r2SCAN+rVV10 predicts that the band of the rock of CH3 bonded to Si (mixed with the antisymmetric Si-C stretch of CH3 bonded to Si; the 2nd highest in wavenumber of 3 such; 2 modes per cell) at the reacting site before the step O-SiMe3* + MoO2Cl2 → O-MoO2Cl* + SiMe3Cl (earlier: SiMe3(NMe2) binds at O-H and loses NMe2 as HNMe2) on α-cristobalite SiO2(101) slab bearing 4.9 single silanols (≡Si-OH) per square nanometer of surface (lateral cell size 1.6 nm²) (remark: such values missed their lab check in r2SCAN+rVV10) has a harmonic wavenumber of the lowest mode in the band of 758 cm^-1 and a maximum harmonic wavenumber among the band's modes of 768 cm^-1.

r2SCAN+rVV10 gives the band of the wag of NH2 bonded to Si (4 modes per cell) at the reacting site before the step N-H* + MoO2Cl2 → N-MoO2Cl* + HCl on Si(100)-(2×1), with one NH2 and one H on each dimer, and every NH2 on the same side of the row (1.2 nm² cell) a harmonic wavenumber of the lowest mode in the band of 534 cm^-1 and a maximum harmonic wavenumber among the band's modes of 549 cm^-1.

r2SCAN+rVV10 predicts that the band of the C-H stretch of CH bonded to two C (5 modes per cell) at the reacting site after the step N-H* + SiPh(OMe)3 → N-SiPh(OMe)2* + MeOH on β-Si3N4(0001) (NH2: 6.0 nm⁻², NH: 6.0 nm⁻²) (lateral cell size 1.5 nm²) (remark: such values missed their lab check in r2SCAN+rVV10; the product may have lower forms) has a harmonic wavenumber of the lowest mode in the band of 3135 cm^-1, a maximum harmonic wavenumber among the band's modes of 3168 cm^-1, a harmonic wavenumber ν̃ probed by a surface-normal electric field of 3165 cm^-1 and a harmonic frequency for in-plane polarization of 3160 cm^-1.

r2SCAN+rVV10 gives the band of the rock of CH3 bonded to Al (the higher in wavenumber of 2 such; 2 modes per cell) at the reacting site after the step O-H* + AlMe3 → O-AlMe2* + CH4 on OH-terminated amorphous InGaZnO4 (6.9 OH nm⁻²) (lateral cell size 1.2 nm²) (remark: such values missed their lab check in r2SCAN+rVV10; one small patch, and a learned potential made the glass; the product may have lower forms) a harmonic wavenumber of the lowest mode in the band of 697 cm^-1, a maximum harmonic wavenumber among the band's modes of 708 cm^-1, a harmonic wavenumber ν̃ probed by a surface-normal electric field of 708 cm^-1 and a harmonic frequency for in-plane polarization of 701 cm^-1.

r2SCAN+rVV10 gives the band of the skeletal bend at N bonded to two C and Hf (mixed with the skeletal bend at Hf bonded to three N and Si; 3 modes per cell) at the reacting site after the step Si-H* + Hf(NEtMe)4 → Si-Hf(NEtMe)3* + HNEtMe on Si0.5Ge0.5(100)-(2×1), with one H on each dimer atom (1.2 nm² cell) (remark: one random arrangement of the alloy; the product may have lower forms) a harmonic wavenumber of the lowest mode in the band of 402 cm^-1 and a maximum harmonic wavenumber among the band's modes of 430 cm^-1.

r2SCAN+rVV10 predicts that the band of the in-plane vibration of H bonded to three Ru (the lower in wavenumber of 2 such; 3 modes per cell) at the reacting site after the step SiH3* → SiH2* + H* (earlier: SiH4 dissociates at its bond to H) on clean Ru(0001) surface (lateral cell size 1.0 nm²) (remark: such values missed their lab check in r2SCAN+rVV10; other bonds also changed, which the equation doesn't show; the product may have lower forms) has a harmonic wavenumber of the lowest mode in the band of 690 cm^-1 and a maximum harmonic wavenumber among the band's modes of 695 cm^-1.

r2SCAN+rVV10 gives the band of the rock of CH3 bonded to N (mixed with the antisymmetric deformation of CH3 bonded to N; the highest in wavenumber of 4 such; 3 modes per cell) at the reacting site after the step Hf(NMe2)4 → Hf(NMe2)3* + NMe2* on bare Ir(111) (1.0 nm² cell) (remark: such values missed their lab check in r2SCAN+rVV10; the product may have lower forms) a harmonic wavenumber of the lowest mode in the band of 1232 cm^-1 and a maximum harmonic wavenumber among the band's modes of 1269 cm^-1.

r2SCAN+rVV10 predicts that the band of the antisymmetric N-C stretch of CH3 bonded to N (3 modes per cell) at the reacting site after the step O-H* + Hf(NMe2)4 → O-Hf(NMe2)3* + HNMe2 on Ge(100)-(2×1) with coadsorbed OH and H (one pair per dimer, all OH along one edge of the dimer row) (lateral cell size 1.3 nm²) (remark: the product may have lower forms) has a harmonic wavenumber of the lowest mode in the band of 1170 cm^-1 and a maximum harmonic wavenumber among the band's modes of 1181 cm^-1.